DFT results

LiTi2Mo (Fm-3m) by r2SCAN → net magnetic moment μ 0.00 Bohr magnetons per atom
LiOCN (R3m) by r2SCAN → mean atomic volume 10.8 Å³/atom
Mg2SnGeP4 (I-4) by r2SCAN → mean atomic volume 23.5 Å³/atom
CaAuSb (F-43m), temperature: 300, doping: 20 by scattering in proportion to the density of states in r²SCAN with spin-orbit coupling → Seebeck coefficient α with DOS-proportional scattering at an n-type carrier density of 10²⁰ cm⁻³ and 300 K 72 μV K⁻¹, Seebeck coefficient α at room temperature for 10²⁰ cm⁻³ hole doping with relaxation time τ ∝ 1/DOS 7 μV K⁻¹
Ra3Au (R-3c) by linear response in PBEsol → λep 0.16
KTlMg2F6 (Fm-3m) by a learned potential, Reuss's bound at 300 K, on a structure that the potential relaxed and DFT didn't → KR (300 K, MLIP) 73.8 GPa
RbKTa2O6 (Cm) by PBE0 → mean atomic volume 12.9 Å³/atom
Tl2BiInS4 (R-3m) by r2SCAN → calculated density 6.94 g/cm³, energy relative to competing phases 15 meV atom⁻¹, cohesive energy per atom 3.17 eV/atom
Re3AlSi3B2 (Amm2) by r2SCAN → net magnetic moment μ 0.00 Bohr magnetons per atom
cubic Na2WO4 by r²SCAN+rVV10 → formation energy -2.36 eV/atom; vs measured: formation enthalpy = -370.2 kcal/mol (298 K)
Li2CdGeO4 (I-42m) by r²SCAN, of the electrons alone, at long wavelengths → refractive index 1.842, refractive index anisotropy (Δn) 0.060
NaPbF3 (R3c) by G0W0 with spin-orbit coupling → computed E_gap 7.05 eV
AlSn2TaO8 (P2) by r2SCAN → electron DOS mass 0.44 mₑ, smallest principal value of the conduction-band effective mass tensor 0.39 mₑ, maximum directional electron effective mass 0.51 mₑ, energy separation to the next conduction band at the CBM 0.76 eV, DOS effective mass md* for holes 6.47 mₑ, minimum eigenvalue of the hole effective-mass tensor 1.35 mₑ
BaCu2S2 (I4/mmm) by r²SCAN+rVV10 → electron DOS mass 0.45 mₑ, smallest principal value of the conduction-band effective mass tensor 0.21 mₑ, maximum directional electron effective mass 2.59 mₑ, energy separation to the next conduction band at the CBM 1.33 eV, DOS effective mass md* for holes 3.63 mₑ, minimum eigenvalue of the hole effective-mass tensor 1.08 mₑ
Pt3Hg2Pb (P6/mmm) by r2SCAN → net magnetic moment μ 0.00 Bohr magnetons per atom
Ba2MoO5 (Pna21) by HSE06 → computed E_gap 4.17 eV